First-principles data

We ran DFT-r2SCAN on a vanadium dopant on a Ge site in zincblende Ge0.5Si0.5 in F-43m, cubic (ordered configuration, -1 charge state, 2 unpaired spins) and found that its diagonal element of the isotropic on-site force-constant matrix of V is 12.3 eV/Å².
We ran r2SCAN+rVV10//rev-vdW-DF2 on splitting of SiHN(CH3)2* into co-products N(CH3)2* and SiH* on the (111) face of molybdenum (remark: the same calculation in rev-vdW-DF2 missed its lab check) and found that its forward activation barrier from the adsorbed reactant is 0.56 eV.
When the gas-phase reaction CH3C(O)NCH2 → CH2CO + CH2NH is calculated with r2SCAN+rVV10//PBE0-D3(BJ) (remark: not checked against measurements), the 298 K enthalpy of reaction is 122.8 kJ mol⁻¹.
We ran ωB97M-V/C-PCM//B3LYP-D4 with no outer waters and a literature proton hydration energy on the loss of H⁺ from [Co(H3SiO4)(H2O)5]⁺ to give [Co(H3SiO4)(OH)(H2O)4] in water (ligand, in any protonation state: silicate) (remark: the same calculation in ωB97M-V/SMD missed its lab check) and found that its pKa value at 25 °C is 9.2.
When the gas-phase ion-pair formation e⁻ + Hf(MeCp)(NMe2) → Hf(MeCp)⁺ + NMe2⁻ + e⁻ is calculated with ωB97M-V//ωB97X-D3(BJ) (remark: not checked against measurements; a ground state's spin is unsure; spin-contaminated), the reaction threshold energy from thermochemistry at 0 K is 9.26 eV.
When a Cl interstitial defect in tantalum metal (Ta) in Im-3m, cubic is calculated with DFT-r2SCAN (remark: not checked against measurements), the ΔEf relative to the most stable Cl site is 0.00 eV.
We ran r2SCAN with semicore states on an O atom (bonded to 2 In and 2 Zn at 1.96 to 2.13 Å) in amorphous In-Ga-Zn oxide (In:Ga:Zn = 1:1:4) (defect-free, quenched sample 1) (remark: such values missed their lab check; a learned potential made the glass; the sign means little, as η is near 1) and found that its C_Q(¹⁷O) is 2.88 MHz.
We ran rev-vdW-DF2//r2SCAN+rVV10 on O2 on an unpassivated rutile SnO2(110) surface (molecularly adsorbed at 0.78 per nm²) (remark: not checked against measurements; depends on the slab's thickness) and found that its binding energy to the surface (negative if bound) is -0.23 eV.
When the gas-phase dissociative ionization e⁻ + SiH2(vinyl) → SiH(vinyl) + H⁺ + 2 e⁻ is calculated with r2SCAN-D4//ωB97X-D3(BJ) (remark: not checked against measurements), the reaction threshold energy from thermochemistry at 0 K is 16.71 eV.
When LuIrGe in Pnma, orthorhombic (r2SCAN cell and atomic positions, with c > a > b) is calculated with LAK + Boltzmann transport with a constant mean free path (remark: the same calculation in r2SCAN missed its lab check; the mean Hall coefficient's sign depends on the scattering that is assumed), the ordinary low-field Hall coefficient RH for B ∥ a at 295 K (negative for electrons) is 7.71 ×10⁻¹⁰ m³/C, the ordinary RH at 295 K (H ∥ b, low-field limit, negative if electron-like) is 2.10 ×10⁻¹⁰ m³/C, the ordinary Hall resistivity per unit field ρH/B at 295 K for weak B along c (negative for electron-like conduction) is -13.8 ×10⁻¹⁰ m³/C and the direction-averaged ordinary low-field Hall coefficient RH at 295 K (negative for electrons) is -1.34 ×10⁻¹⁰ m³/C.
When the gas-phase reaction NbCp(CO)4 → Nb(CO)4 + Cp is calculated with RPBE//PBE0-D3(BJ) (remark: not checked against measurements), the 298 K enthalpy of reaction is 371.5 kJ mol⁻¹.
When the reaction Ru(EtCp)(NC4H4) → C11H12NRu* + H* (by C-H scission; Ru(EtCp)(NC4H4) = (ethylcyclopentadienyl)(pyrrolyl)ruthenium) at a full inhibitor layer of bis(dimethylamino)dimethylsilane (bound by SiMe2(NMe2)2 → SiC6H17N2* + ½ H2; 1.9 per nm²) on clean Ru(0001) surface (supercell area of 1.57 nm²) is calculated with optB88-vdW//r2SCAN+rVV10 (remark: not checked against measurements), the E(adsorbed products) − E(separated reactants) is 0.32 eV.
When a Pt dopant on a Si site in quartz (silicon dioxide) in P3221, trigonal (μ_tot(q = -3) = 1 μB, μ_tot(q = -4) = 0 μB) is calculated with HISS (remark: one charge is never the lowest (negative U); an unsure charge correction; such values missed their lab check), the energy released on relaxing charge state -3 from the equilibrium geometry of charge state -4 to its own is 1.53 eV and the energy released on relaxing charge state -4 from the equilibrium geometry of charge state -3 to its own is 1.41 eV.
We ran r2SCAN on r2SCAN+rVV10 geometries on a free-standing (100) film of 6 cation layers cut from monoclinic (P21/c) ZrO2 (with 2 × (O replaced by 2 F) on each face per 28 Å² cell) (remark: not checked against measurements) and found that its surface energy σ (mean of both faces, relative to the crystal and free HF and H2O at 0 K) is -1.03 J/m2, its E_form referenced to monoclinic P21/c bulk and free molecular HF and H2O at 0 K is -295.6 meV per cation, its reaction energy relative to the bare film per O replaced by 2 F, consuming HF and releasing H2O (negative if favorable) is -2.383 eV and its unsigned vacuum potential jump ΔV_vac between opposite faces is 0.00 eV.
We ran r2SCAN+rVV10 on the band of the antisymmetric Ge-H stretch of GeH3 bonded to Si (one mode per cell) at the reacting site after the step GeH4(g) → GeH3* + H* (at two bonded surface atoms (bare Si and bare Si)) on Si(110) slab with H atoms on the remaining surface sites (simulation cell of 1.3 nm²) (remark: the product may have lower forms) and found that its harmonic frequency ω is 2128 1/cm, its anharmonic frequency (Morse estimate) is 2050 1/cm and its vibrational wavenumber in the harmonic approximation with hydrogen exchanged for deuterium is 1517 1/cm.
We ran ωB97M-V//r2SCAN+rVV10 on atomic Cl adsorbed on fluorinated bixbyite In2O3(111), with 10.1 F per nm² (at an adsorbate coverage of 0.56 per square nanometre) (remark: not checked against measurements; distant slab atoms move, so it may depend on the cell's size; one of several forms of this termination) and found that its binding energy to the surface (negative if bound) is -0.41 eV and its adsorption energy relative to ½ Cl2 is 0.84 eV.
When a C atom (bonded to H, C and N) of intact adsorbed pyrrole on bare TiSi2 (001) substrate (C54 phase) (surface concentration Γ = 0.64 nm⁻²) is calculated with RPBE ΔSCF on r2SCAN+rVV10 geometries (remark: its lab check passed, but had no case like this; the thin slab distorts; the surface is metastable, as it has a lower form), the Fermi-referenced C 1s XPS binding energy calibrated to a single measured peak is 285.14 eV.
We ran ωB97M-V//ωB97X-D3(BJ) on the reactant complex of the gas-phase reaction HfCp2Cl2 + C6H5OH → Hf(OC6H5)CpCl2 + CpH (singlet; second reactant: a molecular model of a phenolic hydroxyl; surface modeled: an oxidised carbon mask, or a resist) (remark: not checked against measurements) and found that its ΔH_298 with respect to the isolated reactants is -37.7 kJ mol⁻¹.
We ran rev-vdW-DF2 on the dissociation step MoO(NH)(ad) → MoO(ad) + NH(ad) on β-Mo2N(001) with mixed Mo/N termination (remark: this method missed its lab check) and found that its forward activation barrier from the adsorbed reactant is 1.75 eV.
When an S atom (bonded to 2 H, and to Ir of the surface) of intact adsorbed H2S on Ir(111), with a quarter layer of O in fcc hollows (2×2) (coverage 0.98 per nm²) is calculated with r2SCAN ΔSCF on r2SCAN+rVV10 geometries, the Fermi-referenced S 2p3/2 XPS binding energy calibrated to a single measured peak is 163.82 eV.
When Ge(100) slab with HBr uptake of 4.7 molecules per square nanometre, built from the bare p(2×2) surface with buckled dimers (cell area 1.28 nm²) is calculated with r2SCAN+rVV10 (remark: a rebuilt layer, which a real surface needn't reach), the mean atoms-in-molecules (AIM) charge by Bader partitioning for added Br with Ge coordination number 1 is -0.43 e and the ⟨d(Br–Ge)⟩ for added Br bonded to 1 Ge is 2.319 Å.
We ran DFT-r2SCAN on a defect pair of an O vacancy and a Li dopant on a Zn site in IGZO (InGaZnO4) in P2/m, monoclinic (Ga and Zn ordered in rows, charge +1, on the O site with 1 Zn at 1.98 Å and 3 In at 2.15 to 2.17 Å, atom: Li with 4 O at 1.91 to 1.97 Å, part of the defect) and found that its ground-state q_Bader(Li) is 0.85 e.
When Pca2_1 ZrO2:Sn with 6.25% Sn on the cation sublattice and 3.12% uncompensated O vacancies on the O sublattice (stress-free, single Zr30Sn2O62 special quasirandom structure, collective polarization reversal through the Pbcm intermediate with oxygen crossing the cation planes) is calculated with DFT-PBEsol (remark: not checked against measurements), the polarisation switching barrier is 116.5 meV per formula unit, the energy offset of the reversed-polarization state from the starting state, without dopant migration is 0.0 meV per formula unit and the c-axis spontaneous polarization, half the polarization change on switching is 65.3 μC/cm².
When the F interstitial at the CoSi2(111)/3C-SiC(111) coincidence interface with both sides Si-terminated (one impurity atom per 1.10 nm², near-coincidence match of 9:13 surface cells, in-plane rotation 13.9°, misfit accommodated by straining SiC 1.5% and 1.5%) is calculated with RPBE (remark: the same calculation in r2SCAN missed its lab check; an idealized interface, with no sites tried inside the SiC; includes a transfer of charge that parted faces wouldn't have), the change in ideal work of separation per segregant atom, Rice-Wang thermodynamic model, segregant on the SiC fracture surface (negative if embrittling) is -3.20 eV.